Computed values

[r²SCAN] Se8 Ti1 Zr3 (space group Pmm2), 2D sheet, 1 monolayer (remark: doubtful): CBM depth below vacuum = 5.5 eV
[GGA-PBEsol] SrCa2F6 (space group I4/mmm): average electron effective mass = 0.56 m₀
[DFT-LDA] Mg1 Te2 Zn1 (space group Pmc21), (110) surface plane, 7.8 Å thick film: ionization potential (IP) = 5.8 eV
[GGA-PBE] Nb1 V1 (space group Cmmm), (010) surface plane, 4.6 Å thick film: surface energy σ = 2.1 J m-2
[GGA-PBE] β-NaFeO2-type ZnGeN2: calculated bandgap = 1.9 eV [observed: band gap = 3.3 eV (orthorhombic)]
[PW91] Ag, (0001) slab, ~14 Å thick, outermost Ag replaced by Fe (remark: doubtful): magnetic moment per atom = 1.0 μ_B/atom
[PET-OMat-S (machine-learned potential)] graphite (C) (space group P63/mmc), B_C (site 1 of 2), 1 in every 36 substituted (remark: doubtful: it includes the strain energy of another functional's geometry): substitutional energy = 0.9 eV
[PBE+D3(BJ)] Bi4 Se1 Te5 (space group P2/m), 2D sheet, layer count 2 (remark: doubtful): cleavage energy = 0.4 J m-2
[HSE06@PBE] skippenite (Bi2Se2Te) (space group R-3m), 2D sheet, layer count 3: CBM depth below vacuum = 4.6 eV
[GGA-PBEsol] C54 TiSi2 (space group Fddd), (001) surface plane, 8.6 Å thick film: electronic DOS in a window of about ±0.2 eV centered on the Fermi energy = 0.770 states/eV per atom
[GGA-PBE] FeNiSi2 (space group P21), (001) surface, 4.5 Å film (remark: doubtful): CBM depth below vacuum = 4.8 eV
[r2SCAN+rVV10] Ge1 Sb2 Se2 Te2 (space group Cm) (remark: doubtful: the gap is so narrow that the bands may be inverted): average electron effective mass = 0.28 m₀
[WC] Nb3 S8 Ta1 (space group Cmmm), (100) surface plane, 8.5 Å thick film: electronic DOS in a window of about ±0.2 eV centered on the Fermi energy = 0.699 states/eV per atom
[MACE-MPA-0 (machine-learned potential)] TiMoN (space group Imma) (remark: without LO-TO splitting): ω_max(Γ) = 520 1/cm
[PET-OMAD-S+D3(BJ) (machine-learned potential)] CdHg3Se4 (space group P-43m): ΔE_f = -0.2 eV per atom
[GGA-PBE] Al1 Au1 Nb6 (space group Pm-3): calculated bandgap = 0.0 eV